First-principles data

GW (G0W0 from PBE) gives InAlN2 (P3m1) a calculated Eg of 1.92 eV. Experimentally, Al0.5In0.5N (alloy, wurtzite, P63mc) has an optical gap of 2.56 eV (film, sputtered on sapphire, degenerate n-type 10^20-10^21 cm-3, Burstein-Moss shifted). GGA-PBE predicts that Mo3Pd (Pm-3m) (on the lattice of Mo3Ni) has a calculated Eg of 0.00 eV.